Computed values

amorphous SiBCN with 8% H (modelled as Si28B24N54C8H10), reaction B-N + HF → B-F + H-N of one molecule with one B-N bond, at one 1.43 Å bond picked as typical, with the attacked B bonded to 3 N, and the leaving N to 3 B at angles of 111° and 123° to the bond by transition-state theory on r2SCAN+rVV10 (remark: not checked against measurements; the glass is a bond-switching model; this glass's gap and easiest reactions may be those of defects; the attacked bond doesn't fully break; no tunnelling or back reaction) => log10 of the rate constant in s⁻¹ from the pre-reaction complex at 400 °C 1.6, base-10 logarithm of the per-bond reaction rate in s⁻¹ under equilibrium with the gas phase (p = 1 bar, T = 400 °C) 1.0, log10 of the rate constant in s⁻¹ from the pre-reaction complex at 900 °C 6.1, base-10 logarithm of the per-bond reaction rate in s⁻¹ under equilibrium with the gas phase (p = 1 bar, T = 900 °C) 3.1
gas-phase reaction cyclo[CH(SiI3)CHCHCHCH] → cyclo[CHCHCHCHCHI] + SiI2 by transition-state theory on ωB97M(2)//PBE0-D3(BJ) with Lindemann falloff (remark: the same calculation in ωB97M-V missed its lab check on main-group rates; the saddle lies below the separated products) => lg(k/s⁻¹) at 300 °C in 100 Pa of N2 -11.1
C diffusion into the Al-terminated RuAl(100) surface, 1.4 C/nm², most stable surface site → most stable subsurface site within the top 2.15 Å by RPBE + harmonic transition-state theory on rescaled rev-vdW-DF2 geometries and vibrations (remark: not checked against measurements) => log10 k (k in s⁻¹) at 200 °C -3.6, log10 k (k in s⁻¹) at 300 °C -0.7, log10 k (k in s⁻¹) at 400 °C 1.3
outward H diffusion at CoSi2(111) (Si-terminated), hydrogen at 2.0 atoms/nm², resurfacing from the most favorable site at most 2.58 Å deep to the most favorable surface site, quantum tunneling not included by r2SCAN+rVV10 + harmonic transition-state theory on rescaled rev-vdW-DF2 geometries and vibrations (remark: not checked against measurements; the thin clean slab is slightly more stable with its upper planes slid) => log10 k (k in s⁻¹) at 200 °C 11.8, log10 k (k in s⁻¹) at 300 °C 12.1, log10 k (k in s⁻¹) at 400 °C 12.2